Relaxed structures from a DFT study of these cases:
- H2O adsorbed on a full inhibitor layer of octylphosphonic acid (bound by OctPO3H2 + OH* → PC8H17O3* + H* + H2O; 5.0 per nm²) on amorphous HfO2 with 6.7 OH per nm²
- the reaction C8H18O3P* + H2O → OctPO3H2 + OH* at a full inhibitor layer of octylphosphonic acid (bound by OctPO3H2 + OH* → PC8H17O3* + H* + H2O; 5.0 per nm²) on amorphous HfO2 with 6.7 OH per nm²

They can include metastable forms and reference structures, such as a clean host or a free molecule. Learned potentials proposed many of the starting structures, and made any amorphous part.

A slab (C48H116Hf28O75P6), relaxed in r2SCAN+rVV10 with the first 49 atoms held:
273
Lattice="11.0452 0 0 -0.3012 10.8186 0 0 0 40" pbc="T T F"
H 3.936 6.808 6
O 4.147 7.473 6.655
H 0.503 1.544 7.021
H 2.618 3.776 7.005
O 1.034 0.885 7.479
O 1.971 3.436 7.627
H 6.892 8.544 7.691
O 1.544 9.102 7.87
O 9.528 8.735 8.066
Hf 3.057 7.979 8.209
H 4.377 10.627 8.22
O 2.018 6.307 8.3
O 4.565 9.685 8.312
O 6.901 8.257 8.61
Hf -0.088 9.996 8.559
O 10.165 4.413 8.75
Hf 2.333 1.742 8.914
O 4.261 1.958 8.916
Hf 1.026 4.792 8.981
H 6.879 6.044 8.958
O 9.872 0.572 9.287
O 6.962 5.309 9.578
O 7.571 2.533 9.751
Hf 8.725 8.243 9.782
O 1.72 0.124 9.932
Hf 5.617 9.168 10.042
O 1.548 3.061 10.13
Hf 8.717 4.309 10.109
O 3.958 7.954 10.117
Hf 5.618 2.347 10.356
O 9.403 6.454 10.389
O 10.53 9.066 10.431
O 5.564 0.263 10.567
Hf 8.797 1.012 10.78
O 7.66 9.826 10.836
O 0.983 5.385 10.872
O 5.046 4.194 10.951
O 6.887 7.56 10.973
O 9.74 2.813 11.216
Hf 6.206 5.764 11.69
O 1.466 8.172 11.661
Hf 0.733 10.249 11.7
Hf -0.152 6.857 11.828
Hf 0.517 3.438 11.92
O 7.726 4.499 11.956
O 4.279 2.079 12.061
O 6.846 1.814 12.203
Hf 3.387 7.977 12.179
O 5.192 9.052 12.168
O 9.933 0.213 12.267
O 1.005 1.487 12.413
O 4.197 6.097 12.373
O 10.28 5.022 12.549
O 2.767 10.09 12.537
Hf 5.283 0.361 12.75
Hf 3.994 3.954 12.731
O 9.392 8.105 12.707
Hf 7.372 8.675 12.721
O 2.091 3.963 13.208
O 6.792 6.859 13.415
O 6.762 10.413 13.482
Hf 7.366 3.119 13.649
O 0.412 9.928 13.698
O 5.623 4.27 13.867
O 0.305 6.858 13.94
Hf 10.681 1.107 13.956
O -0.072 3.173 14.191
O 2.95 7.996 14.298
O 8.758 1.786 14.358
O 4.237 0.138 14.524
Hf 10.137 5.139 14.529
O 6.245 1.594 14.626
O 8.148 4.837 14.617
Hf 10.104 8.52 14.635
Hf 2.239 9.845 14.632
O 7.93 8.726 14.815
H 4.631 7.182 14.994
O 1.487 1.216 15.214
O 3.839 2.93 15.209
Hf 7.828 0.135 15.271
Hf 1.789 3.494 15.291
O 9.597 10.482 15.256
O 3.031 5.305 15.365
Hf 7.386 6.757 15.409
O 5.26 6.694 15.558
O 9.461 6.815 15.655
O 0.6 5.045 15.847
O 0.784 8.655 15.825
Hf 4.867 4.698 15.901
Hf 1.746 6.836 15.912
Hf 4.837 1.275 16.069
H 1.361 1.041 16.161
O 6.268 3.033 16.585
H 10.246 10.398 16.55
O 5.934 10.665 16.589
O 2.834 10.444 16.704
O 6.747 5.304 16.928
O 10.591 2.23 16.994
H 9.895 3.005 16.99
O 8.751 3.807 17.006
H 9.794 6.414 17.224
O 7.297 7.854 17.183
O 3.117 8.018 17.161
O 8.502 0.867 17.26
O 2.071 3.142 17.334
P 7.309 3.901 17.366
H 6.248 10.31 17.512
O 10.492 10.639 17.517
P 9.896 1.087 17.796
O 4.162 4.458 17.793
P 2.786 9.349 17.827
O 4.162 1.945 17.948
O 1.26 6.443 17.888
H 0.622 9.689 18.059
P 3.329 3.218 18.197
O 9.824 6.251 18.2
P 7.119 8.27 18.638
O 1.402 9.362 18.559
O 6.728 9.711 18.783
P 0.209 5.882 18.86
H 9.036 7.347 18.935
H 4.872 9.679 18.924
H 4.059 0.18 19.018
C 7.063 3.565 19.109
H 6.156 6.162 19.117
C 3.834 9.914 19.14
H 7.141 2.469 19.173
O 0.29 4.456 19.237
H 4.944 7.409 19.179
H 6.028 3.813 19.353
O 8.492 8.058 19.381
C 10.058 1.321 19.54
C 5.966 7.171 19.49
H 0.097 1.265 19.688
H 9.071 4.148 19.653
H 9.775 2.34 19.806
H 9.181 10.088 19.839
C 3.104 3.443 19.951
H 0.152 7.973 20.028
C 8.058 4.233 20.055
H 2.754 4.471 20.07
H 7.86 5.308 20.101
C 9.344 0.231 20.334
H 8.265 0.403 20.316
H 4.136 3.413 20.328
C 0.129 6.922 20.327
H 2.407 1.454 20.483
H 1.19 2.742 20.542
C 3.525 9.602 20.605
C 2.23 2.501 20.763
H 10.186 6.732 20.764
H 3.696 8.545 20.834
H 2.473 9.805 20.83
H 2.188 6.832 20.959
C 6.143 7.216 21.012
H 4.514 0.714 21.249
H 7.203 7.078 21.247
H 5.473 10.331 21.151
H 5.523 5.178 21.301
H 8.177 2.573 21.431
C 1.192 6.633 21.373
H 5.89 8.21 21.394
C 8.019 3.658 21.467
C 4.434 10.48 21.47
H 1.166 5.568 21.632
H 4.267 6.339 21.656
C 9.841 0.103 21.762
C 5.343 6.157 21.762
H 10.626 10.771 21.759
H 7.025 3.799 21.909
H 10.067 4.118 21.937
H 9.14 8.822 21.99
C 2.506 2.692 22.25
H 9.665 1.035 22.316
H 8.936 5.396 22.328
C 9.07 4.305 22.36
H 1.025 8.535 22.369
H 7.78 9.849 22.369
H 3.553 2.443 22.461
H 2.399 3.757 22.496
C 8.868 9.762 22.485
C 0.979 7.469 22.629
H 1.663 0.816 22.882
H 0.557 2.17 22.993
H -0.037 7.293 23.005
C 4.327 10.249 22.971
C 1.602 1.877 23.157
C 5.719 6.1 23.239
H 4.546 9.197 23.197
H 6.805 5.962 23.325
H 3.001 7.316 23.341
H 3.296 10.422 23.306
H 6.605 0.165 23.39
H 5.353 1.375 23.562
H 5.236 4.027 23.591
H 5.511 7.073 23.704
C 1.984 7.168 23.727
C 5.584 0.32 23.762
C 9.025 3.853 23.813
H 9.23 2.777 23.879
H 3.926 5.135 23.938
C 5.01 5.008 24.031
H 1.912 6.106 23.999
C 9.216 9.697 23.962
H 10.291 9.515 24.082
H 8.008 3.988 24.204
H -0.017 4.463 24.306
H 8.611 7.652 24.262
H 9.028 10.677 24.42
C 1.948 2.037 24.629
H 9.816 5.697 24.583
H 7.354 8.826 24.584
C 10.01 4.62 24.686
C 8.428 8.637 24.715
H 1.836 9.078 24.695
H 2.997 1.757 24.786
H 1.879 3.098 24.903
C 1.797 8.017 24.973
C 5.566 0.078 25.265
H 1.174 0.152 25.322
H 0.007 1.45 25.34
H 0.793 7.846 25.382
C 5.391 5.005 25.506
H 5.408 9.826 25.465
H 7.62 0.596 25.603
C 1.059 1.218 25.551
H 6.452 4.743 25.61
H 3.838 7.931 25.63
H 4.577 0.328 25.672
H 6.515 1.936 25.802
H 4.592 3.05 25.933
H 5.296 6.021 25.907
C 6.639 0.866 26.008
C 2.84 7.744 26.046
C 9.96 4.253 26.163
C 8.751 8.582 26.202
H 10.183 3.188 26.282
H 3.501 4.364 26.299
H 2.819 6.679 26.313
H 9.817 8.362 26.331
C 4.553 4.06 26.356
H 8.938 4.389 26.537
H 8.058 6.553 26.523
H 0.908 4.967 26.632
H 8.597 9.574 26.641
H 10.679 6.145 26.942
C 7.914 7.551 26.945
H 6.848 7.783 26.863
C 1.339 1.447 27.03
C -0.117 5.081 26.998
H 2.666 9.644 27.027
H 2.376 1.161 27.25
H 1.271 2.518 27.25
C 2.653 8.583 27.301
C 6.617 0.619 27.51
H 1.658 8.387 27.719
H 0.138 10.419 27.721
H 6.479 10.38 27.732
H 10.395 0.984 27.751
C 5.005 4.031 27.809
C 0.384 0.672 27.927
H 5.65 0.899 27.939
H 6.035 3.674 27.89
H 7.389 1.192 28.028
H -0.131 4.79 28.05
H 8.165 7.506 28.007
H 4.716 8.507 27.957
H 4.969 5.032 28.247
H 4.376 3.376 28.417
C 3.717 8.309 28.354
H 3.689 7.263 28.672
H 0.603 0.823 28.985
H 3.582 8.931 29.24

A slab (C48H118Hf28O76P6), relaxed in r2SCAN+rVV10 with the first 49 atoms held:
276
Lattice="11.0452 0 0 -0.3012 10.8186 0 0 0 40" pbc="T T F"
H 3.936 6.808 6
O 4.147 7.473 6.655
H 0.503 1.544 7.021
H 2.618 3.776 7.005
O 1.034 0.885 7.479
O 1.971 3.436 7.627
H 6.892 8.544 7.691
O 1.544 9.102 7.87
O 9.528 8.735 8.066
Hf 3.057 7.979 8.209
H 4.377 10.627 8.22
O 2.018 6.307 8.3
O 4.565 9.685 8.312
O 6.901 8.257 8.61
Hf -0.088 9.996 8.559
O 10.165 4.413 8.75
Hf 2.333 1.742 8.914
O 4.261 1.958 8.916
Hf 1.026 4.792 8.981
H 6.879 6.044 8.958
O 9.872 0.572 9.287
O 6.962 5.309 9.578
O 7.571 2.533 9.751
Hf 8.725 8.243 9.782
O 1.72 0.124 9.932
Hf 5.617 9.168 10.042
O 1.548 3.061 10.13
Hf 8.717 4.309 10.109
O 3.958 7.954 10.117
Hf 5.618 2.347 10.356
O 9.403 6.454 10.389
O 10.53 9.066 10.431
O 5.564 0.263 10.567
Hf 8.797 1.012 10.78
O 7.66 9.826 10.836
O 0.983 5.385 10.872
O 5.046 4.194 10.951
O 6.887 7.56 10.973
O 9.74 2.813 11.216
Hf 6.206 5.764 11.69
O 1.466 8.172 11.661
Hf 0.733 10.249 11.7
Hf -0.152 6.857 11.828
Hf 0.517 3.438 11.92
O 7.726 4.499 11.956
O 4.279 2.079 12.061
O 6.846 1.814 12.203
Hf 3.387 7.977 12.179
O 5.192 9.052 12.168
O 9.932 0.212 12.264
O 1.005 1.484 12.403
O 4.196 6.096 12.371
O 10.276 5.03 12.548
O 2.765 10.091 12.541
Hf 3.986 3.954 12.726
O 9.393 8.096 12.711
Hf 7.371 8.675 12.724
Hf 5.292 0.362 12.752
O 2.09 3.956 13.224
O 6.792 6.86 13.424
O 6.77 10.416 13.487
Hf 7.356 3.12 13.653
O 0.409 9.92 13.692
Hf 10.68 1.108 13.945
O 5.607 4.266 13.873
O 0.309 6.847 13.961
O -0.074 3.173 14.164
O 2.919 7.974 14.278
O 8.756 1.795 14.355
O 4.263 0.096 14.528
Hf 10.119 5.13 14.527
O 6.236 1.598 14.618
O 8.132 4.833 14.628
Hf 10.092 8.521 14.642
Hf 2.237 9.838 14.625
O 7.927 8.727 14.816
H 4.615 7.163 14.995
O 1.501 1.201 15.189
O 3.832 2.915 15.233
O 9.596 10.48 15.24
Hf 7.839 0.148 15.276
Hf 1.774 3.473 15.317
O 3.013 5.287 15.403
Hf 7.373 6.776 15.43
O 5.246 6.678 15.556
O 9.448 6.809 15.664
O 0.764 8.665 15.824
Hf 4.862 4.681 15.904
O 0.573 5.024 15.858
Hf 1.702 6.829 15.858
H 1.378 1.001 16.133
Hf 4.842 1.256 16.068
H 10.352 10.446 16.51
O 6.285 3.045 16.582
O 5.981 10.719 16.627
O 2.844 10.452 16.693
O 10.613 2.33 16.839
H 9.884 3.075 16.883
O 8.748 3.855 17.037
O 6.723 5.324 16.965
O 3.081 8.015 17.063
O 8.606 0.898 17.241
O 7.254 7.918 17.181
H 9.806 6.283 17.268
O 2.083 3.082 17.361
P 7.301 3.921 17.387
O 10.666 10.776 17.422
H 6.339 10.39 17.573
P 10.009 1.18 17.713
O 4.169 4.399 17.811
P 2.813 9.33 17.787
O 1.252 6.447 17.891
O 4.188 1.893 17.966
H 0.675 9.715 18.071
P 3.339 3.148 18.228
O 9.837 6.2 18.25
P 7.373 8.452 18.605
O 1.451 9.363 18.561
H 9.311 7.563 18.753
H 4.922 9.348 18.829
O 6.886 9.864 18.76
H 4.384 0.038 18.905
P 0.236 5.849 18.896
H 2.789 6.689 18.925
H 4.059 5.902 19.007
O 8.891 8.428 19.023
C 7.067 3.547 19.127
C 3.958 9.782 19.061
H 7.113 2.448 19.156
O 0.362 4.421 19.248
H 6.658 6.333 19.32
C 10.27 1.465 19.435
H 6.043 3.82 19.396
H 0.318 1.492 19.494
O 3.544 6.54 19.519
H 5.421 7.525 19.532
H 9.945 2.469 19.701
H 9.094 4.073 19.657
C 6.485 7.344 19.695
H 9.626 10.209 19.879
C 3.151 3.388 19.986
C 8.092 4.153 20.082
H 2.799 4.415 20.101
H 0.329 7.925 20.082
H 7.923 5.226 20.18
H 8.602 0.42 20.312
C 9.695 0.361 20.314
H 4.2 3.386 20.316
C 0.16 6.885 20.374
C 3.619 9.575 20.541
H 2.5 1.413 20.648
H 10.165 6.82 20.717
H 2.582 9.864 20.741
H 1.286 2.701 20.754
H 3.712 8.52 20.809
C 2.343 2.472 20.891
H 5.599 10.252 21.04
H 4.681 0.675 21.148
H 2.125 6.477 21.173
C 6.804 7.433 21.187
H 8.21 2.449 21.412
H 7.858 7.186 21.362
C 4.571 10.435 21.374
C 8.067 3.534 21.476
C 1.089 6.487 21.517
H 6.678 8.461 21.541
H 5.982 5.485 21.578
H 0.271 0.264 21.722
C 10.226 0.384 21.736
H 0.854 5.465 21.835
H 7.081 3.679 21.937
H 10.131 3.907 21.947
H 4.866 6.789 21.874
C 5.914 6.495 22.001
H 9.548 9.122 22.123
H 10.032 1.355 22.207
C 2.741 2.74 22.341
H 9.067 5.253 22.273
H 1.082 8.474 22.343
C 9.144 4.16 22.356
H 3.8 2.485 22.477
H 2.667 3.82 22.53
H 8.203 10.176 22.484
C 9.294 10.094 22.565
C 0.965 7.44 22.698
C 4.478 10.218 22.877
H -0.043 7.38 23.127
H 4.69 9.166 23.109
H 1.948 0.917 23.172
H 3.453 10.404 23.222
H 6.764 0.124 23.264
H 0.857 2.281 23.275
H 3.003 7.257 23.327
H 5.525 1.346 23.418
C 1.911 1.995 23.373
C 6.266 6.443 23.483
C 5.748 0.294 23.642
H 7.335 6.219 23.599
C 9.078 3.787 23.831
H 5.6 4.422 23.827
C 2.004 7.166 23.773
H 6.124 7.437 23.929
H 9.246 2.71 23.959
C 9.684 10.111 24.035
H 4.381 5.637 24.144
H 1.915 6.125 24.112
H 10.764 9.948 24.137
H 8.067 3.982 24.209
H 0.059 4.348 24.298
C 5.449 5.419 24.263
H 9.793 0.291 24.449
H 9.942 5.645 24.475
H 9.153 8.07 24.468
H 1.957 9.138 24.623
C 10.09 4.572 24.658
H 7.847 9.212 24.687
C 2.377 2.259 24.796
C 8.925 9.074 24.85
H 3.44 1.999 24.883
H 2.317 3.336 25.002
C 1.905 8.097 24.97
C 5.745 0.099 25.151
H 0.919 7.981 25.438
H 5.646 9.864 25.389
H 7.77 0.728 25.482
H 3.975 8.005 25.532
H 4.743 0.308 25.55
H 6.603 2.026 25.568
H 1.655 0.419 25.651
H 0.512 1.738 25.724
C 5.793 5.379 25.746
C 1.576 1.497 25.841
C 6.77 0.981 25.854
H 6.85 5.109 25.867
C 2.994 7.862 26.005
H 4.986 3.415 26.102
C 10.023 4.317 26.158
H 5.694 6.386 26.171
H 2.965 6.815 26.333
C 9.21 9.122 26.345
H 10.166 3.249 26.356
C 4.931 4.414 26.549
H 9.017 4.558 26.522
H 3.881 4.717 26.466
H 10.279 8.959 26.52
H 1.022 4.912 26.565
H 8.995 10.129 26.722
H -0.156 6.203 26.789
H 8.596 7.082 26.76
C 0.012 5.131 26.925
H 2.904 9.817 26.89
H 7.321 8.273 26.982
C 8.392 8.095 27.117
C 2.882 8.772 27.22
C 2.004 1.789 27.273
C 6.735 0.85 27.37
H 3.047 1.474 27.409
H 1.993 2.872 27.44
H 1.904 8.621 27.691
H 6.624 10.637 27.679
H 5.756 1.137 27.764
H 7.484 1.484 27.847
H 4.971 8.683 27.787
C 5.336 4.345 28.014
H -0.015 4.921 27.996
H 6.365 3.992 28.117
H 1.115 0.018 28.153
H 0.08 1.443 28.204
H 8.603 8.123 28.188
C 3.987 8.532 28.239
C 1.114 1.101 28.299
H 5.278 5.331 28.482
H 4.693 3.666 28.579
H 3.951 7.508 28.618
H 3.907 9.209 29.092
H 1.44 1.302 29.321

A slab (C48H118Hf28O76P6), relaxed in r2SCAN+rVV10 with the first 49 atoms held:
276
Lattice="11.0452 0 0 -0.3012 10.8186 0 0 0 40" pbc="T T F"
H 3.936 6.808 6
O 4.147 7.473 6.655
H 0.503 1.544 7.021
H 2.618 3.776 7.005
O 1.034 0.885 7.479
O 1.971 3.436 7.627
H 6.892 8.544 7.691
O 1.544 9.102 7.87
O 9.528 8.735 8.066
Hf 3.057 7.979 8.209
H 4.377 10.627 8.22
O 2.018 6.307 8.3
O 4.565 9.685 8.312
O 6.901 8.257 8.61
Hf -0.088 9.996 8.559
O 10.165 4.413 8.75
Hf 2.333 1.742 8.914
O 4.261 1.958 8.916
Hf 1.026 4.792 8.981
H 6.879 6.044 8.958
O 9.872 0.572 9.287
O 6.962 5.309 9.578
O 7.571 2.533 9.751
Hf 8.725 8.243 9.782
O 1.72 0.124 9.932
Hf 5.617 9.168 10.042
O 1.548 3.061 10.13
Hf 8.717 4.309 10.109
O 3.958 7.954 10.117
Hf 5.618 2.347 10.356
O 9.403 6.454 10.389
O 10.53 9.066 10.431
O 5.564 0.263 10.567
Hf 8.797 1.012 10.78
O 7.66 9.826 10.836
O 0.983 5.385 10.872
O 5.046 4.194 10.951
O 6.887 7.56 10.973
O 9.74 2.813 11.216
Hf 6.206 5.764 11.69
O 1.466 8.172 11.661
Hf 0.733 10.249 11.7
Hf -0.152 6.857 11.828
Hf 0.517 3.438 11.92
O 7.726 4.499 11.956
O 4.279 2.079 12.061
O 6.846 1.814 12.203
Hf 3.387 7.977 12.179
O 5.192 9.052 12.168
O 9.94 0.211 12.252
O 1.016 1.485 12.397
O 4.206 6.096 12.381
O 2.77 10.084 12.514
O 10.276 5.044 12.558
Hf 5.297 0.36 12.727
Hf 3.988 3.949 12.732
O 9.4 8.105 12.716
Hf 7.373 8.673 12.73
O 2.096 3.958 13.238
O 6.835 6.832 13.42
O 6.765 10.421 13.484
Hf 7.358 3.115 13.665
O 0.408 9.926 13.684
Hf 10.687 1.107 13.932
O 5.596 4.244 13.901
O 0.325 6.859 13.992
O -0.065 3.172 14.141
O 8.769 1.786 14.329
O 2.925 7.988 14.279
O 4.237 0.177 14.472
Hf 10.12 5.152 14.539
Hf 2.25 9.85 14.593
O 6.277 1.616 14.666
O 8.157 4.743 14.743
Hf 10.077 8.532 14.653
O 7.91 8.734 14.816
H 4.575 7.118 14.944
O 1.49 1.189 15.223
O 9.591 10.486 15.233
Hf 7.846 0.15 15.271
O 3.805 2.909 15.263
Hf 1.748 3.455 15.344
Hf 7.355 6.749 15.434
O 2.952 5.288 15.469
O 5.217 6.638 15.498
O 9.41 6.824 15.614
O 0.785 8.726 15.827
Hf 4.803 4.668 15.937
O 0.536 4.997 15.892
Hf 1.617 6.831 15.883
Hf 4.844 1.235 16.064
H 1.312 0.967 16.157
H 10.381 10.54 16.498
O 3.044 10.294 16.616
O 5.996 10.702 16.633
O 10.509 2.482 16.749
O 6.262 3.029 16.679
H 9.779 3.181 16.858
O 6.629 5.334 17.012
O 3.095 7.857 17.143
O 7.086 7.914 17.123
O 8.608 0.935 17.231
O 11.031 0.139 17.354
O 1.985 3.013 17.425
O 8.631 3.898 17.495
P 7.129 3.955 17.579
H 6.344 10.377 17.554
P 10.008 1.289 17.654
O 4.077 4.31 17.814
O 0.802 6.765 17.801
P 2.906 9.243 17.76
H 0.773 9.282 17.817
O 4.094 1.785 17.913
P 3.279 3.055 18.245
H 9.57 5.085 18.335
O 1.508 9.435 18.438
H 9.384 7.5 18.499
P 7.467 8.427 18.505
O 9.059 8.424 18.582
H 3.623 6.696 18.754
O 6.977 9.81 18.784
O 9.833 5.814 18.946
H 4.345 10.66 18.915
H 4.884 9.011 19.016
P 0.36 6.122 19.127
C 4.004 9.64 19.102
H 6.264 2.618 19.254
C 6.616 3.657 19.283
H 0.374 1.468 19.413
C 10.333 1.597 19.366
H 7.256 6.272 19.397
H 5.739 4.28 19.472
O 1.15 4.936 19.547
H 5.772 7.166 19.516
H 10.144 2.64 19.62
H 2.766 5.869 19.684
O 3.519 6.491 19.694
C 6.85 7.24 19.693
H 9.424 10.406 19.836
C 3.29 3.127 20.045
H 0.767 8.276 20.031
H 8.585 3.346 20.094
C 9.629 0.586 20.269
H 8.554 0.79 20.286
H 4.278 2.701 20.251
H 3.359 4.184 20.296
C 7.648 3.81 20.392
C 0.283 7.387 20.43
C 3.426 9.556 20.519
H 7.888 4.863 20.559
H 10.278 7.65 20.581
H 2.466 10.078 20.571
H 2.214 1.387 20.766
H 1.305 2.909 20.831
H 3.236 8.51 20.765
C 2.289 2.461 20.973
C 7.118 7.508 21.174
H 4.779 0.431 21.335
H 8.134 7.183 21.43
H 7.081 8.582 21.383
H 5.399 9.765 21.352
C 4.396 10.17 21.522
H 0.221 0.319 21.629
H 7.163 2.096 21.616
H 1.939 6.644 21.603
C 10.199 0.566 21.677
C 7.199 3.19 21.712
H 6.091 5.715 21.747
C 0.923 7.013 21.768
H 5.099 7.14 21.812
H 6.177 3.508 21.957
H 0.062 5.064 22.013
C 6.104 6.77 22.044
H 10.139 1.565 22.126
H 9.291 9.377 22.132
H 1.028 7.941 22.341
C 2.76 2.678 22.411
H 3.76 2.239 22.528
H 9.179 3.408 22.514
H 2.886 3.756 22.576
C 0.152 5.99 22.593
C 9.187 10.379 22.568
H 8.11 10.596 22.568
C 8.145 3.595 22.833
H 10.174 6.348 22.775
H 8.079 4.681 22.968
C 3.991 9.927 22.969
H 2.971 10.296 23.138
H 3.954 8.845 23.156
H 1.695 1.038 23.307
H 0.853 2.569 23.407
C 1.846 2.11 23.484
C 6.365 6.857 23.542
H 1.9 5.484 23.727
H 7.418 6.624 23.747
H 5.969 10.285 23.732
H 5.21 0.853 23.837
H 5.59 4.892 23.918
C 0.842 5.7 23.925
H 6.216 7.886 23.892
H -0.277 10.128 24.009
C 9.695 10.358 24.001
C 4.938 10.582 23.967
H 8.008 1.827 24.062
C 7.906 2.914 24.171
H 4.428 6.17 24.196
C 5.483 5.901 24.339
H 9.902 0.542 24.44
H 0.428 4.791 24.375
H 6.873 3.089 24.498
H 0.971 7.795 24.469
H 9.123 8.341 24.464
H 7.877 9.523 24.791
H 3.442 1.972 24.918
C 2.399 2.313 24.888
H 9.9 3.214 24.916
C 0.754 6.832 24.947
C 8.957 9.349 24.867
H 2.429 3.386 25.117
C 8.87 3.426 25.233
H 8.795 4.522 25.279
H 10.771 6.902 25.321
C 4.636 10.232 25.418
H 4.76 9.149 25.562
H 3.581 10.444 25.636
H 1.625 0.501 25.747
H 2.738 6.593 25.713
C 5.812 5.852 25.826
H 0.554 1.872 25.919
H 6.892 5.7 25.949
C 1.611 1.578 25.963
H 6.869 0.019 26.147
H 5.294 3.788 26.114
C 1.717 6.639 26.111
H 5.629 1.24 26.31
H 5.595 6.825 26.286
C 9.368 9.384 26.331
C 5.815 0.164 26.412
H 10.455 9.265 26.403
H 3.991 4.895 26.47
H 8.841 1.774 26.606
C 8.645 2.852 26.623
C 5.071 4.755 26.582
H 1.532 5.665 26.584
H 1.788 8.708 26.676
H 9.147 10.375 26.744
H 8.918 7.314 26.795
H 7.588 2.961 26.893
H 7.584 8.422 27.097
C 1.655 7.735 27.166
C 8.671 8.315 27.16
H 3.225 1.613 27.377
C 2.148 1.817 27.367
H 10.577 3.438 27.419
H 2.043 2.88 27.618
H 0.658 7.752 27.619
C 9.517 3.526 27.674
H 9.286 4.593 27.742
H 3.715 7.585 27.813
C 5.285 10.552 27.854
H 5.532 9.496 27.991
C 5.431 4.707 28.06
H 4.238 10.679 28.142
H 6.505 4.558 28.199
C 2.712 7.562 28.247
H 8.952 8.366 28.214
H 1.29 10.717 28.207
C 1.449 0.963 28.416
H 0.373 1.154 28.421
H 6.198 0.312 28.549
H 4.911 3.896 28.574
H 5.164 5.642 28.558
H 9.375 3.09 28.665
H 2.597 6.602 28.758
H 2.658 8.351 29
H 1.829 1.16 29.42
